With PET-OMat-S (machine-learned potential), we obtain for rhombohedral Li2SiSeO6 in R3, #146 an elastic modulus C44 of 14.00 GPa and a Poisson's ratio (Voigt–Reuss–Hill average) of 0.282.
Calculations on rhombohedral SmOBr (samarium oxybromide) in R-3m, #166 with SevenNet-l3i5 (machine-learned potential) (remark: without LO-TO splitting) yield an ω_max(Γ) of 474 cm^-1.
Calculations on tetragonal HfNbF6 in P4/mmm, #123 (P4/mmm chemical order, 33% hetero-pairs) with AM05 yield a cell volume per atom of 18 Å³ per atom.
Calculations on Y2Se3 in Ia-3 with r²SCAN yield an electron effective mass of 0.58 m_0.
With MACE-MPA-0 (machine-learned potential), we obtain for Y8FeSb3Te4 in R-3m (remark: without LO-TO splitting) an ω_max(Γ) of 167 cm^-1.
With PBEsol, we obtain for CsSrBiBr6 in P-31c an E_f of -1.6 eV/atom.
Calculations on monoclinic ordered InSb0.6As0.4 in C2, #5 with PBEsol (remark: without LO-TO splitting) yield an ω_max(Γ) of 209 cm^-1.
With rev-vdW-DF2, we obtain for trigonal InB2N2Sb in P3m1, #156 a mean density of states in a window of roughly ±0.2 eV centred on EF of 0.160 states/eV per atom.
With r²SCAN, we obtain for rhombohedral CoPd3Ni3 in R3m, #160 a net spin moment of 0.8 Bohr magnetons per atom.
With MEAM (force field), we obtain for hexagonal TiCo7 in P-6m2, #187 (+1.5% (0001) biaxial strain) a cell volume per atom of 12 Å³ per atom.
With MGGAC, we obtain for tetragonal Lu2MnIr4As3 in P-4m2, #115 (at the lattice parameters of La2MnIr4As3) a mean density of states in a window of roughly ±0.2 eV centred on EF of 0.439 states/eV per atom, a spin polarisation near the Fermi level of -35.20 % and a maximum local spin moment of 3.632 Bohr magnetons.
Calculations on tetragonal TaPd8 in I4/mmm, #139 with HSE06 (remark: without LO-TO splitting) yield an ω_max(Γ) of 215 cm^-1.
With MACE-MPA-0 (machine-learned potential), we obtain for orthorhombic Al5PAs3Sb in C222, #21 (C2 chemical order, 40% hetero-pairs) an E_f of -0.4 eV/atom.
With PET-OMat-S+D3(BJ) (machine-learned potential), we obtain for orthorhombic Ag3PSe4 in Pmn21, #31 (+1.6% (100) biaxial strain) a cell volume per atom of 24 Å³ per atom.
With PBEsol, we obtain for monoclinic silver(I) carbonate (under uniaxial strain of +1.5% in the [100] direction, other dimensions fixed) an E(ε) − E(0) of 0.219 meV/atom and a σ_uniaxial (tensile > 0) of 0.827 GPa.
With PBEsol, we obtain for cubic Ir2TiGa in Fm-3m, #225 (at the lattice parameters of Ir2ZnGa) a computed Eg of 0.0 eV.
With PET-MAD-S 1.6 (machine-learned potential), we obtain for Cs2LiRhF6 in P-3m1 (+2% uniaxial strain along [11-20], other dimensions held) an E(ε) − E(0) of 0.959 meV/atom and a σ_uniaxial (tensile > 0) of 0.874 GPa.
Calculations on V2Cu in Fmmm with SG4 yield a mean density of states in a window of roughly ±0.2 eV centred on EF of 0.816 states/eV per atom, an average band velocity magnitude at EF of 3.307 10⁵ m/s, a G_VRH of 57.76 GPa, a VRH Young's modulus of 156.8 GPa, a Poisson's ratio (Voigt–Reuss–Hill average) of 0.357 and a longitudinal sound speed in the polycrystalline material of 5.943 km s⁻¹.
Calculations on WMo2Se6 in P-6m2 with rev-vdW-DF2 yield a cell volume per atom of 21 Å³ per atom.
With HSE06, we obtain for Cs3NbO8 in I-42m a bulk modulus B of 26 GPa.
Calculations on monoclinic Pd5Si2 in C2/c, #15 with rSCAN (remark: doubtful: it includes the strain energy of another functional's geometry) yield an E_f of -0.6 eV/atom.
With r²SCAN, we obtain for PbSi3CGe3 in P3m1 an E_f of 0.3 eV/atom.
With PBEsol, we obtain for In3GaAsSb3 in R3m a bulk modulus B of 47 GPa.
Calculations on RbCrTe2O8 in P-3 with PBEsol yield an E_f of -1.2 eV/atom.